First-principles data

Interstitial F in wurtzite GaN (P63mc) (charge -1, atom: N with 4 Ga at 1.91 to 2.00 Å and 1 F at 2.43 Å, 2.4 Å from the defect) was studied in r2SCAN meta-GGA, where its Bader charge of N (ground state) equals -1.62 e and its change in the Bader charge of N (from the perfect crystal) equals -0.01 e.

the pre-reactive complex in the gas-phase insertion reaction of TiF4 with SiF2 to give Ti(SiF3)F3 (total electron spin 0) was studied in PW6B95-D3(BJ)//ωB97X-D3(BJ) (remark: not checked against measurements), where its enthalpy at 298 K relative to the separated reactants equals -26.4 kJ/mol.

the gas-phase protolysis CoCp2 + CH3OH → Co(CH3O)Cp + CpH was studied in ωB97M-V//ωB97X-D3(BJ) (remark: this method missed its lab check on activation energies), where its activation enthalpy at 298 K (from separated reactants, doublet path) equals 99.3 kJ/mol.

the aqueous oxidation of the Si-Si bond of SiH2(OH)-Si(SiH3)2GeH3 (a cluster model of SiGe) by H2O2 (3 further explicit waters, etchant at 1 mol/L, multistep oxidation) was studied in r2SCAN-D4/SMD//B3LYP-D4 (remark: this method missed its lab check), where its Gibbs energy barrier at 25 °C (largest rise from the reactants or any minimum reached first) equals 61.1 kJ/mol and its log10 of the Eyring rate per bond in s⁻¹ (25 °C, 1 mol/L of etchant) equals 2.1.